Computed values

r²SCAN+U+rVV10 gives FrMoBr6 [C2/c] a Fr-site V_zz of -5.13 ×10²¹ V/m², a η_Q(Fr) of 0.56, a Mo-site V_zz of 11.4 ×10²¹ V/m², a η_Q(Mo) of 0.71, an unsigned quadrupole coupling constant (QCC) of Mo of 6.06 MHz and a highest zero-field quadrupole resonance frequency of the Mo nuclei of 1.68 MHz.

DFT (r2SCAN) predicts that NaClF5 [Cmcm] has a Na-site V_zz of 0.63 ×10²¹ V/m², a η_Q(Na) of 0.65, an unsigned quadrupole coupling constant (QCC) of Na of 1.59 MHz, a highest zero-field quadrupole resonance frequency of the Na nuclei of 0.847 MHz, a Cl-site V_zz of -47.1 ×10²¹ V/m² and a η_Q(Cl) of 0.01.